First-principles data

PBEsol gives Cu4 Hf1 Zn1 in F-43m an energy of formation of -0.17 eV/atom.

PET-MAD-S 1.6 (machine-learned potential) predicts that Br6 Sr1 Ti1 in R-3m has an energy of formation of -1.81 eV/atom.

r2SCAN gives Mg2 Sc1 Y3 in P4/mmm an energy of formation of -0.06 eV/atom.

r2SCAN gives Li2SnGeS4 in I-42m an energy of formation of -0.88 eV/atom.

r2SCAN predicts that Al3InTe4 in I-42m has an energy of formation of -0.12 eV/atom.

rVV10 gives HfCoNiSi2 in I-4m2 an energy of formation of -0.64 eV/atom.

PBEsol gives Al1 As4 Ga5 N2 in P3m1 an energy of formation of -0.14 eV/atom.

WC gives MgZn3STe3 in Pmm2 (remark: doubtful: it includes the strain energy of another functional's geometry) an energy of formation of -0.54 eV/atom.

r2SCAN gives Cu1 Mn1 P2 Sr1 in I-4m2 (remark: not the ground state; doubtful) an energy of formation of -0.82 eV/atom.

SCAN gives Cu1 P2 Sn1 in I-42d (remark: doubtful: it includes the strain energy of another functional's geometry) an energy of formation of -0.01 eV/atom.

LDA predicts that ZrTi3N4 in I4/mmm (remark: doubtful: it includes the strain energy of another functional's geometry) has an energy of formation of -2.11 eV/atom.

r2SCAN predicts that InSnI2Br in Cm has an energy of formation of -0.74 eV/atom.

HSE06 gives K4 Ni1 S8 Sb2 in P-1 an energy of formation of -0.81 eV/atom.

r²SCAN+rVV10 predicts that Ni5InP in P4/mmm has an energy of formation of -0.34 eV/atom.

PET-MAD-S 1.6 (machine-learned potential) gives Ag1 Au1 Bi2 Sr2 in Cm an energy of formation of -0.78 eV/atom.

r²SCAN+D3(BJ) gives Al1 Ga2 Ge3 P3 S3 in P31m an energy of formation of -0.47 eV/atom.